| Crystal | Space group | Case | Theory | Remark | Surface energy γ [J m⁻²] |
|---|---|---|---|---|---|
| CdIn4P4Se | R3m | (11-23) facet | r2SCAN meta-GGA | may be polar | 0.79 |
| Ba3Zn2Al | C2/c | (1 0 0) facet | r2SCAN meta-GGA | - | 0.54 |